First-principles data

DFT-HSE06 gives Sb_ad on free-standing ML 2H-MoS<sub>2</sub> (remark: such values missed their lab check) a (+1/0) thermodynamic transition level above the valence band edge of 0.86 eV, a donor ionization energy (+1/0) of 1.36 eV, a CTL (+1/0) w.r.t. vacuum of -5.51 eV, an acceptor ionization energy (0/-1) of 2.48 eV, a (0/-1) thermodynamic transition level below the conduction band edge of -0.26 eV and a CTL (0/-1) w.r.t. vacuum of -3.90 eV.
DFT-HSE06 predicts that N at the Se position paired with a vacancy of Se across the layer in a free-standing 2H-MoSe<sub>2</sub> monolayer (remark: such values missed their lab check) has a (+1/0) thermodynamic transition level above the valence band edge of 0.57 eV, a donor ionization energy (+1/0) of 1.40 eV, a CTL (+1/0) w.r.t. vacuum of -5.15 eV, an acceptor ionization energy (0/-1) of 1.35 eV, a (0/-1) thermodynamic transition level below the conduction band edge of 0.62 eV and a CTL (0/-1) w.r.t. vacuum of -4.37 eV.
DD-RSH-CAM predicts that Ir on Zr's site in ZrO2 (P42/nmc) (remark: spin-orbit coupling matters here, and is left out; less sure for a partly filled d or f shell) has an acceptor ionization energy (0/-1) of 3.77 eV, a (0/-1) thermodynamic transition level below the conduction band edge of 2.89 eV, a (-1/-3) thermodynamic transition level above the valence band edge of 4.28 eV and a (-1/-3) thermodynamic transition level below the conduction band edge of 2.39 eV.
rev-vdW-DF2 gives Br_ad on free-standing ML 2H-WS<sub>2</sub> (remark: such values missed their lab check) a (+1/0) thermodynamic transition level above the valence band edge of -0.14 eV, a donor ionization energy (+1/0) of 2.00 eV, a CTL (+1/0) w.r.t. vacuum of -6.07 eV, an acceptor ionization energy (0/-1) of 1.06 eV, a (0/-1) thermodynamic transition level below the conduction band edge of 0.81 eV and a CTL (0/-1) w.r.t. vacuum of -4.87 eV.
DFT-r2SCAN predicts that interstitial H in HfZrO4 (Pc) (net spin 1 μB at charge 0 and 0 μB at charge -1) (remark: one charge is never the lowest (negative U); this method missed its lab check) has an acceptor ionization energy (0/-1) of 1.99 eV and a (0/-1) thermodynamic transition level below the conduction band edge of 2.48 eV.
DD-RSH-CAM predicts that W in an interstitial position in Y<sub>3</sub>Al<sub>5</sub>O<sub>12</sub> garnet (remark: a lower state may be missing; spin-orbit coupling matters here, and is left out; less sure for a partly filled d or f shell; the host's gap may be too wide; this method missed its lab check) has a (+2/0) thermodynamic transition level above the valence band edge of 6.35 eV and a (+2/0) thermodynamic transition level below the conduction band edge of 1.73 eV.
r2SCAN with HSE06 band edges gives F on N's site in Si2ON2 (Cmc21) (remark: the host's gap may be too narrow; the carriers probably lie mostly on the host's atoms) a (+2/0) thermodynamic transition level above the valence band edge of 2.64 eV and a (+2/0) thermodynamic transition level below the conduction band edge of 3.97 eV.
HSEsol gives the vacancy–Si complex (v<sub>Zn</sub>–Si<sub>Zn</sub>) in zincite (zinc(II) oxide) (lowest-energy configuration for each charge state) (remark: not checked against measurements) a (+1/0) thermodynamic transition level above the valence band edge of 0.45 eV, a rate of change with pressure of E<sub>T</sub> − E<sub>V</sub> for the (+1/0) level of -15 meV/GPa and a shift per unit pressure of the (+1/0) trap depth measured from the conduction band edge, E<sub>C</sub> − E<sub>T</sub> of 30 meV/GPa.
HISS predicts that Cr on Hf's site in monoclinic HfO2 (P21/c) (net spin 3 μB at charge -1 and 4 μB at charge -2) (remark: this method missed its lab check) has a (-1/-2) thermodynamic transition level above the valence band edge of 4.99 eV and a (-1/-2) thermodynamic transition level below the conduction band edge of 1.58 eV.
DFT-HSE06 predicts that P on Si's site in HfSiO4 (I41/amd) (remark: the host's gap may be too narrow; this method missed its lab check) has a (+1/-1) thermodynamic transition level above the valence band edge of 5.74 eV and a (+1/-1) thermodynamic transition level below the conduction band edge of 1.48 eV.
HISS gives the vacancy–Be complex (v<sub>Al</sub>–Be<sub>Al</sub>) in 2H-aluminum nitride (overall spin moment 0 μB when the defect charge is -2, 1 μB when it is -3) (remark: the spin is unsure; may be a broken-symmetry spin state; the pair isn't bound at some charges; this method missed its lab check) a (-2/-3) thermodynamic transition level above the valence band edge of 3.34 eV and a (-2/-3) thermodynamic transition level below the conduction band edge of 3.28 eV.
DD-RSH-CAM gives a Be-on-Al substitution in ordered Sc<sub>0.125</sub>Al<sub>0.875</sub>N (#8) (alloy with ordered site occupancy, 2a crystallographic site with 4 adjacent nitrogen atoms, 1.91 Å away on average) (remark: this method missed its lab check) an acceptor ionization energy (0/-1) of 2.06 eV and a (0/-1) thermodynamic transition level below the conduction band edge of 3.95 eV.